SevenNet-l3i5 (machine-learned potential) run on InAlO3 (R3c) finished: formation enthalpy = -2.23 eV atom⁻¹
vdW-DF run on monoclinic Cd6S5Se (Cm) finished: formation enthalpy = -0.77 eV atom⁻¹
rev-vdW-DF2 run on tetragonal ordered FeS0.5Se0.5 (P4mm), freestanding sheet, 1-layer slab finished: formation enthalpy = -0.38 eV atom⁻¹
GGA-PBE run on orthorhombic BaCa3N4Zn2 (Amm2) finished: formation enthalpy = -0.54 eV atom⁻¹
GGA-PBEsol run on monoclinic ordered PtGe0.5Si0.5 (P21/m) (remark: doubtful: it includes the strain energy of another functional's geometry) finished: formation enthalpy = -0.58 eV atom⁻¹
GGA-PBEsol run on monoclinic ordered In0.5Ga0.5N (Cm) finished: formation enthalpy = -0.24 eV atom⁻¹
PET-OMat-S (machine-learned potential) run on Ru2Rh3Co3 (P3m1) finished: formation enthalpy = 0.07 eV atom⁻¹
SCAN run on monoclinic Bi2Cl8Hg3S2 (C2/m) (remark: doubtful: it includes the strain energy of another functional's geometry) finished: formation enthalpy = -0.81 eV atom⁻¹
r2SCAN meta-GGA run on Al3GaAs4 (P-43m) (remark: doubtful: it includes the strain energy of another functional's geometry) finished: formation enthalpy = -0.59 eV atom⁻¹
GGA-PBE run on rhombohedral PbSe2Sn (R-3m) (remark: doubtful: it includes the strain energy of another functional's geometry) finished: formation enthalpy = -0.48 eV atom⁻¹
GGA-PBE run on tetragonal C3HfNbTa (I4mm) finished: formation enthalpy = -0.76 eV atom⁻¹
LAK run on monoclinic Li2NbO6Ta (C2) (remark: doubtful: it includes the strain energy of another functional's geometry) finished: formation enthalpy = -2.83 eV atom⁻¹
GGA-PBE run on monoclinic MgO3Ti (C2/m) finished: formation enthalpy = -2.94 eV atom⁻¹ [measured: MgO3Ti (R-3): formation enthalpy = -1573.6 kJ/mol]
r2SCAN meta-GGA run on orthorhombic BGaP2 (Pmc21) finished: formation enthalpy = -0.32 eV atom⁻¹
RPBE run on cubic Hg3Li8Na4Pb (Pm-3m) (remark: doubtful: it includes the strain energy of another functional's geometry) finished: formation enthalpy = -0.32 eV atom⁻¹
WC run on orthorhombic Si4TaTi3 (Pmmm) (remark: doubtful: it includes the strain energy of another functional's geometry) finished: formation enthalpy = -0.51 eV atom⁻¹
MACE-MPA-0 (machine-learned potential) run on orthorhombic BiNaS2 (Fdd2) finished: formation enthalpy = -0.74 eV atom⁻¹
GGA-PBE run on monoclinic Be2LaO5Y (Cc) (remark: doubtful: it includes the strain energy of another functional's geometry) finished: formation enthalpy = -3.19 eV atom⁻¹
MACE-MPA-0+D3(BJ) (machine-learned potential) run on monoclinic As2Br2SSe (P21/m) (remark: doubtful: it relaxed to a cell whose proportions differ from the given one's by over 8%) finished: formation enthalpy = -0.42 eV atom⁻¹
SevenNet-l3i5 (machine-learned potential) run on monoclinic GeNiPtSi (P21/m) finished: formation enthalpy = -0.51 eV atom⁻¹
SevenNet-0 (machine-learned potential) run on trigonal ordered W0.5Mo0.5N (P3m1) finished: formation enthalpy = -0.23 eV atom⁻¹
PBEsol+D3 run on Ga3AsP2 (Cc) finished: formation enthalpy = -0.38 eV atom⁻¹
GGA-PBE run on Sr3Ca5In2Bi2 (Fmm2) finished: formation enthalpy = -0.52 eV atom⁻¹
PET-MAD-S 1.6 (machine-learned potential) run on Nb2VC3 (Immm) finished: formation enthalpy = -0.63 eV atom⁻¹